{"compound": "gas-phase reaction ZnCl(acac) → Zn(acac) + Cl", "system": "acac: acetylacetonato", "method": "PBE0-D3(BJ)", "length of the Zn-Cl bond to the dissociating ligand before dissociation [Å]": 2.101, "summed Wiberg-Mayer bond order to the departing ligand": 0.48, "relaxed force constant of the cleaved bond, before cleavage [N/m]": 237, "Bader charge of the leaving ligand in the reactant [e]": -0.61, "D_e (frozen fragment geometries) [kJ/mol]": 452}